r²SCAN run on non-crystalline InGaZnO4, O atom (bonded to 1 Ga and 3 Zn; 3.14 Å from the defect) at an O vacancy (charge +2; the missing O was bonded to 1 Ga and 3 Zn; nearest metals Zn at 2.1 Å, Zn at 2.1 Å, Ga at 2.1 Å, Zn at 2.3 Å and Ga at 3.1 Å) (remark: such values missed their lab check; a learned potential made the glass) finished: quadrupole coupling C_Q of ¹⁷O = 1.85 MHz, field-gradient asymmetry η = 0.85
r²SCAN with semicore states run on amorphous In-Ga-Zn-O (In:Ga:Zn = 2:2:1), O atom (bonded to 1 In and 3 Ga at 1.86 to 2.29 Å), sample 1, generated by quenching, no defect introduced (remark: such values missed their lab check; a learned potential made the glass) finished: quadrupole coupling C_Q of ¹⁷O = -1.74 MHz
LAK on r²SCAN geometries run on amorphous indium gallium oxide with an atomic In:Ga ratio of 3:1, O atom (bonded to 4 In; 2.77 Å from the defect) at an O vacancy (charge 0; the missing O was bonded to 3 In; nearest metals In at 1.7 Å, In at 2.0 Å, In at 2.1 Å, In at 3.7 Å and In at 3.7 Å) (remark: such values missed their lab check; a learned potential made the glass; the structure isn't a minimum in HSE06; it may ionize in a larger cell) finished: quadrupole coupling C_Q of ¹⁷O = -2.56 MHz
r²SCAN run on amorphous gallium zinc oxide with an atomic Ga:Zn ratio of 1:5, O atom (bonded to 1 Ga and 3 Zn; 2.98 Å from the defect) at an O vacancy (charge 0; the missing O was bonded to 2 Ga and 1 Zn; nearest metals Ga at 1.4 Å, Ga at 1.6 Å, Zn at 1.7 Å, Zn at 3.3 Å and Zn at 3.4 Å) (remark: such values missed their lab check; a learned potential made the glass; the sign means little, as η is near 1) finished: quadrupole coupling C_Q of ¹⁷O = -1.94 MHz, field-gradient asymmetry η = 0.97
r²SCAN run on amorphous indium zinc oxide with an atomic In:Zn ratio of 1:3, O atom (bonded to 1 In and 2 Zn; 3.25 Å from the defect) at an O vacancy holding one H (charge +1; as H on metal; the missing O was bonded to 2 In and 2 Zn; nearest metals Zn at 1.8 Å, In at 2.2 Å, In at 2.4 Å, Zn at 2.6 Å and Zn at 3.0 Å) (remark: such values missed their lab check; a learned potential made the glass) finished: quadrupole coupling C_Q of ¹⁷O = 3.40 MHz, field-gradient asymmetry η = 0.42
r²SCAN run on amorphous In-Ga-Zn oxide (In:Ga:Zn = 5:1:3), O atom (bonded to 3 In and 1 Zn; 2.80 Å from the defect) at interstitial H (charge -1; as a hydroxyl; nearest metals In at 2.5 Å, In at 2.6 Å, In at 2.6 Å, In at 2.7 Å and Zn at 3.4 Å) (remark: such values missed their lab check; a learned potential made the glass; it may ionize in a larger cell; metals trap two of the electrons, and in HSE06 such forms are almost never as stable as charge +1; includes a lasting rearrangement of the glass) finished: quadrupole coupling C_Q of ¹⁷O = -2.38 MHz, field-gradient asymmetry η = 0.57
HSE06 on r²SCAN geometries run on amorphous In-Ga-Zn oxide (In:Ga:Zn = 10:1:1), O atom (bonded to 2 In and 1 Ga; 3.04 Å from the defect) at interstitial H (charge -1; as H on metal; nearest metals In at 1.9 Å, In at 2.3 Å, In at 2.9 Å, Ga at 3.1 Å and Ga at 3.4 Å) (remark: such values missed their lab check; a learned potential made the glass; usually not the lowest form at this charge) finished: quadrupole coupling C_Q of ¹⁷O = 5.17 MHz
HSE06 on r²SCAN geometries run on amorphous gallium zinc oxide with an atomic Ga:Zn ratio of 1:2, O atom (bonded to 4 Zn; 3.27 Å from the defect) at an O vacancy (charge 0; the missing O was bonded to 2 Ga and 1 Zn; nearest metals Ga at 1.5 Å, Ga at 1.6 Å, Zn at 2.0 Å, Zn at 2.7 Å and Zn at 3.6 Å) (remark: such values missed their lab check; a learned potential made the glass) finished: quadrupole coupling C_Q of ¹⁷O = 4.03 MHz